Calculated properties

## delafossite PdCoO2 (R-3m)
r²SCAN-L results
density of states N(E) averaged over approximately E$_F$ ± 0.4 eV: 0.227 states/eV per atom

## Sr$_3$ZnN (R$\bar{3}$m), Al$_{Zn}$, 1 out of 7
SG4 results
density of states N(E) averaged over approximately E$_F$ ± 0.4 eV: 0.783 states/eV per atom

## Sr$_2$AuGe$_3$ (Fmmm), Cd$_{Au}$, 1 out of 4
r²SCAN+SOC results
density of states N(E) averaged over approximately E$_F$ ± 0.4 eV: 0.245 states/eV per atom

## V$_3$Cr$_2$Al$_2$ (R$\bar{3}$m)
r2SCAN results
remark: doubtful
density of states N(E) averaged over approximately E$_F$ ± 0.4 eV: 0.609 states/eV per atom
spin polarization P close to the Fermi level: 25.63 %
maximum site-projected spin moment: 2.210 Bohr magnetons

## ordered BaYSb$_{0.75}$As$_{0.25}$ (Amm2)
r2SCAN results
density of states N(E) averaged over approximately E$_F$ ± 0.4 eV: 1.077 states/eV per atom
energy of mixing ΔE$_{mix}$ (reference states: BaYAs and BaYSb, both in space group I4/mmm): 9.530 meV/atom

## Mg$_2$PdAu$_4$Zn (P4/mmm), Ga$_{Au}$, 1 out of 16
HSE12s results
remark: doubtful
density of states N(E) averaged over approximately E$_F$ ± 0.4 eV: 0.235 states/eV per atom

## Ti$_2$Co$_2$Cu (P4/mbm)
SOGGA results
density of states N(E) averaged over approximately E$_F$ ± 0.4 eV: 0.779 states/eV per atom

## IrCo$_2$NiAl$_4$ (R$\bar{3}$m), Zn$_{Al}$ (next to 6 Al, 4 Co, 3 Ir and 1 Ni), 1 out of 16
PBEsol results
density of states N(E) averaged over approximately E$_F$ ± 0.4 eV: 0.476 states/eV per atom
spin polarization P close to the Fermi level: 7.59 %
total spin magnetic moment of the cell: 4.498 Bohr magnetons
maximum site-projected spin moment: 0.454 Bohr magnetons

## Mg$_3$Pt$_3$Al$_2$ (P6$_3$/mcm)
r2SCAN results
density of states N(E) averaged over approximately E$_F$ ± 0.4 eV: 0.345 states/eV per atom

## Hf$_5$ZrC$_3$N$_3$ (P3m1), H$_{i}^{×}$, 36-site supercell
HSE06 results
density of states N(E) averaged over approximately E$_F$ ± 0.4 eV: 0.179 states/eV per atom

## Hf$_2$Mo$_2$C$_3$Si (P3m1), P$_{C}$ (site 1 of 6), with 16.7% phosphorus
r2SCAN results
density of states N(E) averaged over approximately E$_F$ ± 0.4 eV: 0.421 states/eV per atom

## HfAs (R3m)
rSCAN results
density of states N(E) averaged over approximately E$_F$ ± 0.4 eV: 0.266 states/eV per atom

## Ca2Sc2AlZn7 (Pm), far pair
WC results
remark: doubtful: the average over energy may be far from the value at the Fermi level itself, and can even change the other way
density of states N(E) averaged over approximately E$_F$ ± 0.4 eV: 0.592 states/eV per atom

## Sr$_2$Pt$_4$Zn$_3$In (P$\bar{4}$m2), Sr$_{Pt}^{×}$ (site 1 of 3), 30-site supercell
HSE06 results
density of states N(E) averaged over approximately E$_F$ ± 0.4 eV: 0.335 states/eV per atom

## VCuGa$_2$ (P4/mmm), Vac$_{Ga}^{×}$, 32-site supercell
LDA results
density of states N(E) averaged over approximately E$_F$ ± 0.4 eV: 0.484 states/eV per atom

## Ca$_6$ZnAl (C2/m)
HSE12s results
density of states N(E) averaged over approximately E$_F$ ± 0.4 eV: 0.658 states/eV per atom

## CaCuZnAl (R3m)
r²SCAN+D4 results
density of states N(E) averaged over approximately E$_F$ ± 0.4 eV: 0.388 states/eV per atom

## ScCo$_4$Al$_3$ (P4/mmm)
MS1 results
density of states N(E) averaged over approximately E$_F$ ± 0.4 eV: 0.397 states/eV per atom

## Sn2Te3 (R-3m)
LDA results
density of states N(E) averaged over approximately E$_F$ ± 0.4 eV: 0.512 states/eV per atom

## Ti$_5$CuSb$_2$ (C2/c)
PBEsol results
density of states N(E) averaged over approximately E$_F$ ± 0.4 eV: 1.171 states/eV per atom

## V4SeS3 (Pm)
PBEsol results
density of states N(E) averaged over approximately E$_F$ ± 0.4 eV: 0.873 states/eV per atom
energy of mixing ΔE$_{mix}$ (reference states: VS and VSe, both in space group Pnma): 15.75 meV/atom

## Sr$_2$FeNbO$_6$ (Fm$\bar{3}$m)
optPBE-vdW results
density of states N(E) averaged over approximately E$_F$ ± 0.4 eV: 0.221 states/eV per atom
spin polarization P close to the Fermi level: -4.82 %
maximum site-projected spin moment: 3.851 Bohr magnetons

## Ti$_3$Si$_2$ (P4/mbm)
vdW-DF results
density of states N(E) averaged over approximately E$_F$ ± 0.4 eV: 0.819 states/eV per atom

## BaLaRu2Ge2 (P4mm)
HSE06 results
density of states N(E) averaged over approximately E$_F$ ± 0.4 eV: 0.504 states/eV per atom

## CuAu-type NbIr, Na$_{Ir}$, 1 out of 16
r2SCAN results
density of states N(E) averaged over approximately E$_F$ ± 0.4 eV: 0.719 states/eV per atom

## FeAlSi (I4mm), Fe$_{Al}^{×}$, 27-site supercell
r2SCAN results
density of states N(E) averaged over approximately E$_F$ ± 0.4 eV: 0.203 states/eV per atom
spin polarization P close to the Fermi level: 12.76 %
total spin magnetic moment of the cell: 10.02 Bohr magnetons
maximum site-projected spin moment: 2.273 Bohr magnetons

## In5Al (Fmmm)
LDA results
density of states N(E) averaged over approximately E$_F$ ± 0.4 eV: 0.462 states/eV per atom

## Pd$_2$CuSn (P4/mmm)
HSEsol results
density of states N(E) averaged over approximately E$_F$ ± 0.4 eV: 0.392 states/eV per atom

## Ti$_2$RuB$_2$ (P4/mbm), Ru$_{Ti}^{×}$, 30-site supercell
AM05 results
density of states N(E) averaged over approximately E$_F$ ± 0.4 eV: 0.430 states/eV per atom

## 1T-TiSe$_2$, Sn$_{Se}$, 1 out of 18
rev-vdW-DF2 results
density of states N(E) averaged over approximately E$_F$ ± 0.4 eV: 0.528 states/eV per atom

## Ra2CaPtO6 (Fm-3m), neutral O interstitial, 40-atom cell
PBEsol results
density of states N(E) averaged over approximately E$_F$ ± 0.4 eV: 0.606 states/eV per atom

## Ca$_2$Pt$_3$Zn (R$\bar{3}$m), V$_{Ca}^{×}$, 24-site supercell
vdW-DF3-opt2 results
density of states N(E) averaged over approximately E$_F$ ± 0.4 eV: 0.404 states/eV per atom